Compound & Space group & Case & Functional & Result & experiment \\
\hline
Pt$_2$Si$_2$VZr & Pmn2$_1$ & AFM stacking of FM (001) layers & DFT-PBE & ρ 10.51 g/cm³; mean nearest-neighbour distance 2.507 Å & - \\
monoclinic ClKO$_3$ & P2$_1$/m & - & LAK & E$_f$ -0.88 eV/atom & formation enthalpy -397.73 kJ/mol (298.15 K) \\
2H AlCu$_3$ martensite & - & - & DFT-PBEsol & average volume per atom 12.0 Å³/atom & - \\
Fe7Pd & Cmmm & +1% uniaxial strain along [100] & DFT (LDA) & magnetic moment per atom 2.16 μ_B/atom & - \\
Al$_3$NiW & I4mm & - & rev-vdW-DF2 & D(E) averaged from about 0.2 eV below to about 0.2 eV above E$_F$ 0.636 states/eV per atom & - \\
ordered MoZrSe$_{1.5}$Te$_{2.5}$ & - & freestanding sheet & PBE+D3(BJ) & D(E) averaged from about 0.2 eV below to about 0.2 eV above E$_F$ 0.679 states/eV per atom & - \\
CCr$_3$ReZr$_9$ & P6$_3$/mmc & - & DFT-PBE & magnetic moment per atom 0.00 μ_B/atom & - \\
GeNiPt$_3$Si$_3$ & Pm & (001) plane strained biaxially by +1.6% & MACE-MPA-0 (machine-learned potential) & E$_{strained}$ − E$_{unstrained}$ 5.071 meV per atom; half-trace of the in-plane stress tensor (compression negative) 3.307 GPa & - \\
GeNiPt$_7$Si$_7$ & Pm & +1.2% uniaxial deformation along [010] & DFT-PBE & D(E) averaged from about 0.4 eV below to about 0.4 eV above E$_F$ 0.276 states/eV per atom; E$_{strained}$ − E$_{unstrained}$ 0.860 meV per atom; uniaxial stress σ (positive in tension) 1.606 GPa & - \\
CGePb$_2$ & R3m & constrained to the Sn$_2$CGe lattice & DFT-PBE & D(E) averaged from about 0.2 eV below to about 0.2 eV above E$_F$ 0.215 states/eV per atom; mean magnitude of the group velocity on the Fermi surface 5.575 10⁵ m/s & - \\
NaBe3FeF9 & P-6c2 & - & PBE+U & theoretical band gap on the k-point mesh, which may exceed the true gap (0 if below 0.1 eV) 4.26 eV & - \\
Mn2Cr2Ta2O9 & C2/c & - & PBE+U & a-axis length 9.558 Å; lattice parameter b 5.273 Å; cell parameter along the c axis 14.69 Å; β (conventional cell) 95.60 degrees & - \\